BaCo₂AsPO₈ (No. 146) ((0001) plane strained biaxially by -2%) was studied in GGA-PBE, where its calculated VBM–CBM gap equals 0.00 eV. Within HSE, YScLa₂O₆ (No. 164) is found to have a calculated VBM–CBM gap of 3.18 eV. Within HSE06@PBE, ordered InSe₀.₅S₀.₅ (No. 156) (P3m1 chemical order, 33% hetero-pairs) is found to have a calculated VBM–CBM gap of 1.14 eV. VWCP (No. 160) was studied in PW91, where its calculated VBM–CBM gap equals 0.00 eV.